Computed values

r²SCAN gives an O dangling bond (backed by one Si) with added H near the interface of SiO2 on Si(001) (4.0 Å into the amorphous SiO2 from interface 1) (remark: one site in one model; shallow levels aren't counted; a lower structure may be missing) a single stable charge state over the full range of E_F in the Si gap of 0.00 e.

r²SCAN predicts that a Si dangling bond (backed by three Si, a model of the Pb1 centre) with added F near the interface of Si₄O₅N₂ on (001) silicon (distance from interface 2 into the Si: 1.1 Å) (remark: one site in one model; shallow levels aren't counted; a lower structure may be missing) has a single stable charge state over the full range of E_F in the Si gap of 0.00 e.

TASK predicts that an O vacancy with added H near the interface of La-doped HfO2/SiO2 on Si(001) (0.2 Å into the amorphous HfO2 from interface 2, the first interface of SiO2 with HfO2) (remark: one site in one model; shallow levels aren't counted; includes a wider rearrangement of the stack) has a single stable charge state over the full range of E_F in the Si gap of 1 e.